DFT results

| Crystal | Space group | Case | Functional | Remark | Result |
|---|---|---|---|---|---|
| Hf4Pb4C5Ge3 | P3m1 | - | rev-vdW-DF2 | - | calculated E_g 0.00 eV |
| Hf₂TiN₂O | I4/mmm, #139 | - | PBE | - | V/N 11.0 Å^3/atom |
| Cd₂Zn₃S₃Se₂ | R3m, #160 | - | WC | - | stiffness matrix element C13 40.78 GPa; stiffness matrix element C33 111.3 GPa; stiffness matrix element C44 14.92 GPa |
| In₂GaAlO₆ | R3, #146 | under uniaxial strain of +2.4% in the [11̄00] direction, other dimensions fixed | PBE | doubtful | hole effective mass (harmonic mean over directions) 1.683 m_0 |